DFT results

surface formed when 6.8 F atoms per nm² are added to clean Si(100) with p(2×2) dimer buckling, recoil ejection of SiF from the surface, 8.498 eV center-of-mass recoil of SiF along the outward normal, with its Si atom 1.51 Å below the highest atom and 3 Si-Si bonds to the substrate, cell area 1.18 nm², T = 0 K, one trajectory | r2SCAN molecular dynamics | atomic-sphere magnetic moment of the SiF group at t = 9 fs: 0.00 μ_B | atomic-sphere magnetic moment of the SiF group at t = 18.84 fs: 0.00 μ_B | atomic-sphere magnetic moment of the SiF group at t = 30.67 fs: 0.17 μ_B | atomic-sphere magnetic moment of the SiF group at t = 45.37 fs: 0.13 μ_B | atomic-sphere magnetic moment of the SiF group at t = 61.06 fs: 0.00 μ_B | atomic-sphere magnetic moment of the SiF group at t = 80.8 fs: 0.00 μ_B